Simulation summary

orthorhombic HfSi₂O₆ in #21, +3.6% shear deformation between [100] and [010] | LDA | electron effective mass: 0.56 m_e
tetragonal Hf₂GeSiO₈ in #82, -2% biaxial strain parallel to (100) | PBE | electron effective mass: 1.23 m_e
monoclinic CdZn₃O₄ in #8, uniaxially strained by +1% along [100] | PBE | electron effective mass: 0.08 m_e
cubic Na₃AsSe₃ in #198, +2.4% biaxial strain parallel to (001) | mBJ (remark: doubtful) | electron effective mass: 1.88 m_e
CuPt-ordered Ga₂PAs, +2.25% biaxial strain parallel to (0001) | PBE | electron effective mass: 0.04 m_e
ScBa2NbO6 in P4/mmm, +1.5% biaxial strain in the (001) plane | PBEsol (remark: doubtful) | electron effective mass: 0.45 m_e
YH2Cl in P6/mmm | PBE | electron effective mass: 0.66 m_e
SrC2N2Se2 in C2/c, on the lattice of SrC2N2S2 | PBEsol | electron effective mass: 1.34 m_e
trigonal In₂AlN₃ in #164, uniaxially strained by +2.4% along [112̄0] | WC | electron effective mass: 0.13 m_e
orthorhombic Al₄PAs₂Sb in #25, +1% biaxial strain parallel to (001) | LDA | electron effective mass: 0.26 m_e
hexagonal PF₅ in #194, with the lattice vectors of AsF₅ | rev-vdW-DF2 | electron effective mass: 0.74 m_e
orthorhombic BaCaZr₂O₆ in #38 | PBEsol | electron effective mass: 0.74 m_e
TaOCl3 in P42/mnm, at 1.5 GPa | r2SCAN+D3(BJ) | electron effective mass: 1.04 m_e
trigonal InGaAlN₃ in #156 | r2SCAN | electron effective mass: 0.18 m_e
monoclinic ZrPtS₄ in #10, under biaxial strain of -3% in the (100) plane, other dimensions fixed | rev-vdW-DF2 (remark: doubtful) | electron effective mass: 0.63 m_e
BiS2 in C2/m, +1.6% uniaxial strain along [100] | PBEsol | electron effective mass: 0.35 m_e